Calculated properties

The reaction O-H* + Hf(NMe2)4 → O-Hf(NMe2)3* + HNMe2 (Hf(NMe2)4 = tetrakis(dimethylamido)hafnium) at a full inhibitor layer of (dimethylamino)dimethyl(octyl)silane (bound by SiMe2(nOct)(NMe2) + H* → SiC10H23* + C2H7N; 2.8 per nm²) on OH-terminated amorphous SiO<sub>2</sub> (4.1 OH nm⁻²) (1.45 nm² cell, gas at 10 Pa) was studied in transition-state theory on rev-vdW-DF2//r2SCAN+rVV10 (remark: not checked against measurements; a higher saddle may lie on the way; an unconfirmed saddle; one patch of a glass that a learned potential made; the slab has a lower form; with estimated vibrations), where its Arrhenius E<sub>a</sub> of the reaction from the adsorbed state at 250 °C equals 2.99 eV, its decadic logarithm of the rate coefficient in s⁻¹ for reaction out of the adsorbed state at 250 °C equals -18.9 and its log10 of the reaction probability at 250 °C equals -30.6.
The reaction Hf(NMe2)4 → C8H23HfN4* + H* (by C-H scission; Hf(NMe2)4 = tetrakis(dimethylamido)hafnium) at a full inhibitor layer of (dimethylamino)dimethyl(octyl)silane (bound by SiMe2(nOct)(NMe2) → SiC11H26N* + CH3*; 1.3 per nm²) on W (110), bare (1.48 nm² cell, gas at 10 Pa) was studied in transition-state theory on r2SCAN+rVV10 (remark: not checked against measurements; with estimated vibrations), where its Arrhenius E<sub>a</sub> of the reaction from the adsorbed state at 250 °C equals 0.80 eV, its log10 of the pre-exponential factor for the reaction from the adsorbed state in s⁻¹ at 250 °C equals 8.5, its decadic logarithm of the rate coefficient in s⁻¹ for reaction out of the adsorbed state at 250 °C equals 0.8, its log10 k<sub>r</sub> (reverse reaction, k<sub>r</sub> in s⁻¹) at 250 °C equals 4.3 and its log10 of the reaction probability at 250 °C equals -12.1.
The reaction Ru(EtCp)2 → C14H17Ru* + H* (by C-H scission, and then H2O leaves to the gas; Ru(EtCp)2 = bis(ethylcyclopentadienyl)ruthenium) at a full inhibitor layer of 3-hexyne (bound by hexyne + H* → C6H11*; 2.8 per nm²), less one molecule per cell, on wurtzite CoO(0001) with 5.7 bridging OH per nm² (a model of native cobalt oxide) (1.40 nm² cell, gas at 10 Pa) was studied in transition-state theory on r2SCAN+rVV10 (remark: not checked against measurements; with estimated vibrations), where its Arrhenius E<sub>a</sub> of the reaction from the adsorbed state at 250 °C equals 1.24 eV, its log10 of the pre-exponential factor for the reaction from the adsorbed state in s⁻¹ at 250 °C equals 12.1, its decadic logarithm of the rate coefficient in s⁻¹ for reaction out of the adsorbed state at 250 °C equals 0.1, its log10 k<sub>r</sub> (reverse reaction, k<sub>r</sub> in s⁻¹) at 250 °C equals 10.3, its Arrhenius activation energy for desorption of the gaseous product at 250 °C equals 0.96 eV and its log10(ν<sub>des</sub> / s⁻¹) of the gaseous product at 250 °C equals 17.1.
Within transition-state theory on optB88-vdW//r2SCAN+rVV10, the reaction [C8H18O3P]* + Ru(tmm)(CO)3 → [C8H18O3P]Ru(tmm)(CO)2* + CO (Ru(tmm)(CO)3 = tricarbonyl(trimethylenemethane)ruthenium) at a full inhibitor layer of octylphosphonic acid (bound by OctPO3H2 → PC8H18O3* + ½ H2; 5.4 per nm²), less one molecule per cell, on bare Cu(111) (1.48 nm² cell, gas at 10 Pa) (remark: not checked against measurements; from a constrained structure, not a true saddle; its electronic state is in doubt; the reference layer relaxed to a lower form; with estimated vibrations) is found to have an Arrhenius E<sub>a</sub> of the reaction from the adsorbed state at 250 °C of 4.08 eV, a decadic logarithm of the rate coefficient in s⁻¹ for reaction out of the adsorbed state at 250 °C of -26.7 and a log10 of the reaction probability at 250 °C of -40.3.
Within transition-state theory on rev-vdW-DF2//r2SCAN+rVV10, the reaction Hf(NEtMe)4 → Hf(NEtMe)3* + NEtMe* (Hf(NEtMe)4 = tetrakis(ethylmethylamido)hafnium) on pristine cubic TaN(100), distorted (1.54 nm² cell, gas at 10 Pa) (remark: this method missed its lab check on sticking probabilities; a structure isn't fully relaxed; an approximate top, which may be no true saddle; its electronic state is in doubt; the ideal slab's distortion is peculiar to this cell) is found to have an Arrhenius E<sub>a</sub> of the reaction from the adsorbed state at 250 °C of 0.59 eV, a decadic logarithm of the rate coefficient in s⁻¹ for reaction out of the adsorbed state at 250 °C of 7.2, a log10 k<sub>r</sub> (reverse reaction, k<sub>r</sub> in s⁻¹) at 250 °C of 3.3 and a log10 of the reaction probability at 250 °C of 0.0.
The reaction [C4H9S]* + Ru(tmm)(CO)3 → [C4H9S]Ru(tmm)(CO)2* + CO (Ru(tmm)(CO)3 = tricarbonyl(trimethylenemethane)ruthenium) at a full inhibitor layer of butanethiol (bound by BuSH + F* → C4H9S* + HF; 4.2 per nm²) on F-terminated amorphous HfO<sub>2</sub> (6.7 F nm⁻²) (1.19 nm² cell, gas at 10 Pa) was studied in transition-state theory on HSE06-D3(BJ)//r2SCAN+rVV10 (remark: not checked against measurements; an unconfirmed saddle; one patch of a glass that a learned potential made; the slab has a lower form; with estimated vibrations), where its Arrhenius E<sub>a</sub> of the reaction from the adsorbed state at 250 °C equals 2.32 eV, its decadic logarithm of the rate coefficient in s⁻¹ for reaction out of the adsorbed state at 250 °C equals -9.7, its log10 k<sub>r</sub> (reverse reaction, k<sub>r</sub> in s⁻¹) at 250 °C equals 8.6 and its log10 of the reaction probability at 250 °C equals -21.7.
Within transition-state theory on HSE06-D3(BJ)//r2SCAN+rVV10, the reaction Ru(dmbd)(CO)3 → RuC9H10O3* (in which the surface's O-H bond parts; Ru(dmbd)(CO)3 = tricarbonyl(2,3-dimethylbutadiene)ruthenium) on hydroxylated hexagonal La<sub>2</sub>O<sub>3</sub>(0001) (10.0 OH/nm²) (1.20 nm² cell, gas at 10 Pa) (remark: r2SCAN+rVV10 missed its lab check on sticking probabilities; the slab has a lower form; the surface has many forms, and lower ones may exist) is found to have an Arrhenius E<sub>a</sub> of the reaction from the adsorbed state at 250 °C of 0.67 eV, a decadic logarithm of the rate coefficient in s⁻¹ for reaction out of the adsorbed state at 250 °C of 5.1, a log10 k<sub>r</sub> (reverse reaction, k<sub>r</sub> in s⁻¹) at 250 °C of 3.4 and a log10 of the forward rate per site in s⁻¹ at 250 °C, ignoring the reverse reaction of 0.1.
Within transition-state theory on optB88-vdW//r2SCAN+rVV10, the reaction Mo(PhEt)2 → C16H19Mo* + H* (by C-H scission; Mo(PhEt)2 = bis(ethylbenzene)molybdenum) on clean (001) surface of C54-type TiSi<sub>2</sub> (1.57 nm² cell, gas at 10 Pa) (remark: r2SCAN+rVV10 missed its lab check on sticking probabilities; a higher saddle may lie on the way; crowded by its periodic images; the adsorbed molecule has a nearly broken bond; the slab has a lower form) is found to have an Arrhenius E<sub>a</sub> of the reaction from the adsorbed state at 250 °C of 0.28 eV and a decadic logarithm of the rate coefficient in s⁻¹ for reaction out of the adsorbed state at 250 °C of 12.0.
Within transition-state theory on ωB97M-V//r2SCAN+rVV10, the reaction Ru(C6H6)* + H2 → Ru(H2)* + C6H6 (with the co-reactant's H-H bond parted) on hydroxylated monoclinic ZrO2(-111), with 4.5 bridging OH per nm², carrying the product of Ru(C6H6)(chd) → Ru(C6H6)* + chd (1.33 nm² cell, gas at 10 Pa) (remark: not checked against measurements; a lower path may exist) is found to have an Arrhenius E<sub>a</sub> of the reaction from the adsorbed state at 250 °C of 0.75 eV, a decadic logarithm of the rate coefficient in s⁻¹ for reaction out of the adsorbed state at 250 °C of 4.7 and a log10 of the reaction probability at 250 °C of -11.8.
The reaction Ge-H* + aniline → Ge-NHPh* + H2 on H-terminated Ge(100)-(2×1), one H per surface dimer atom (1.28 nm² cell, gas at 10 Pa) was studied in transition-state theory on HSE06-D3(BJ)//r2SCAN+rVV10 (remark: r2SCAN+rVV10 missed its lab check on sticking probabilities; a lower path may exist; with estimated vibrations), where its Arrhenius E<sub>a</sub> of the reaction from the adsorbed state at 250 °C equals 2.00 eV, its decadic logarithm of the rate coefficient in s⁻¹ for reaction out of the adsorbed state at 250 °C equals -7.8, its log10 k<sub>r</sub> (reverse reaction, k<sub>r</sub> in s⁻¹) at 250 °C equals -3.0 and its log10 of the reaction probability at 250 °C equals -20.2.
Within transition-state theory on r2SCAN+rVV10, the reaction Ru(dmbd)(CO)3 → C9H9O3Ru* + H* (by C-H scission; Ru(dmbd)(CO)3 = tricarbonyl(2,3-dimethylbutadiene)ruthenium) on bare NiSi(010), in the setting Pnma, whose b is the shortest axis (1.13 nm² cell, gas at 10 Pa) (remark: this method missed its lab check on sticking probabilities; a lower path may exist; a lower, reacted state exists; includes a rearrangement of the surface; the slab has a lower form) is found to have an Arrhenius E<sub>a</sub> of the reaction from the adsorbed state at 250 °C of 1.21 eV, a log10 of the pre-exponential factor for the reaction from the adsorbed state in s⁻¹ at 250 °C of 14.5 and a decadic logarithm of the rate coefficient in s⁻¹ for reaction out of the adsorbed state at 250 °C of 2.8.
Within transition-state theory on optB88-vdW//r2SCAN+rVV10, the reaction Ru(EtCp)* + H2 → RuH* + EtCpH on Si(100)-(2×1), with one H on each dimer atom, carrying the product of Si-H* + Ru(EtCp)(dmpd) → Si-Ru(EtCp)* + Hdmpd (1.18 nm² cell, gas at 10 Pa) (remark: not checked against measurements; the reference surface relaxed to a lower form; the saddle may be that of another motion) is found to have an Arrhenius E<sub>a</sub> of the reaction from the adsorbed state at 250 °C of 0.46 eV, a decadic logarithm of the rate coefficient in s⁻¹ for reaction out of the adsorbed state at 250 °C of 6.7 and a log10 of the forward rate per site in s⁻¹ at 250 °C, ignoring the reverse reaction of 2.1.
The reaction N-H* + Ru(tmm)(CO)3 → N-Ru(CO)3(tmm·H)* (Ru(tmm)(CO)3 = tricarbonyl(trimethylenemethane)ruthenium) at a full inhibitor layer of pinacolborane (bound by HBpin + H* → BC6H12O2* + H2; 1.7 per nm²), less one molecule per cell, on amorphous Si<sub>3</sub>N<sub>4</sub> film surface with NH<sub>2</sub> and NH site densities of 4.3 and 4.3 nm⁻², respectively (1.16 nm² cell, gas at 10 Pa) was studied in transition-state theory on r2SCAN+rVV10 (remark: not checked against measurements; its edge-sharing tetrahedra may be unusually reactive; one patch of a glass that a learned potential made; the slab has a lower form; with estimated vibrations), where its Arrhenius E<sub>a</sub> of the reaction from the adsorbed state at 250 °C equals 1.09 eV, its log10 of the pre-exponential factor for the reaction from the adsorbed state in s⁻¹ at 250 °C equals 13.2, its decadic logarithm of the rate coefficient in s⁻¹ for reaction out of the adsorbed state at 250 °C equals 2.7, its log10 k<sub>r</sub> (reverse reaction, k<sub>r</sub> in s⁻¹) at 250 °C equals 7.7 and its log10 of the forward rate per site in s⁻¹ at 250 °C, ignoring the reverse reaction equals -4.2.
The reaction [C6H6N]* + Ru(acac)2(CO)2 → [C6H6N]Ru(acac)2(CO)* + CO (Ru(acac)2(CO)2 = bis(acetylacetonato)dicarbonylruthenium) at a full inhibitor layer of aniline (bound by aniline → C6H6N* + ½ H2; 4.5 per nm²), less one molecule per cell, on clean TiN(100) surface (1.78 nm² cell, gas at 10 Pa) was studied in transition-state theory on optB88-vdW//r2SCAN+rVV10 (remark: not checked against measurements; with estimated vibrations), where its Arrhenius E<sub>a</sub> of the reaction from the adsorbed state at 250 °C equals 2.52 eV, its decadic logarithm of the rate coefficient in s⁻¹ for reaction out of the adsorbed state at 250 °C equals -14.6, its log10 k<sub>r</sub> (reverse reaction, k<sub>r</sub> in s⁻¹) at 250 °C equals 7.0 and its log10 of the reaction probability at 250 °C equals -24.3.
The reaction O-H* + MoCl5 → O-MoCl4* + HCl at a full inhibitor layer of acetic acid (bound by AcOH + OH* → C2H3O2* + H2O; 4.1 per nm²), less one molecule per cell, on amorphous MoO3 with 4.1 OH per nm² (a model of molybdenum's native oxide) (1.46 nm² cell, gas at 10 Pa) was studied in transition-state theory on HSE06-D3(BJ)//r2SCAN+rVV10 (remark: not checked against measurements; from a constrained structure, not a true saddle; one patch of a glass that a learned potential made; the products lie above the transition state; the reference layer relaxed to a lower form; with estimated vibrations), where its Arrhenius E<sub>a</sub> of the reaction from the adsorbed state at 400 °C equals 0.33 eV and its decadic logarithm of the rate coefficient in s⁻¹ for reaction out of the adsorbed state at 400 °C equals 10.8.
The reaction Mo(CO)6 → Mo(CO)5* + CO* at a full inhibitor layer of N,N-dimethylaniline (bound by PhNMe2 → C8H10N* + ½ H2; 2.0 per nm²) on bare Mo(110) (1.54 nm² cell, gas at 10 Pa) was studied in transition-state theory on r2SCAN+rVV10 (remark: not checked against measurements; from a constrained structure, not a true saddle; with estimated vibrations), where its Arrhenius E<sub>a</sub> of the reaction from the adsorbed state at 250 °C equals 0.16 eV, its log10 of the pre-exponential factor for the reaction from the adsorbed state in s⁻¹ at 250 °C equals 9.0, its decadic logarithm of the rate coefficient in s⁻¹ for reaction out of the adsorbed state at 250 °C equals 7.5 and its log10 of the reaction probability at 250 °C equals -4.1.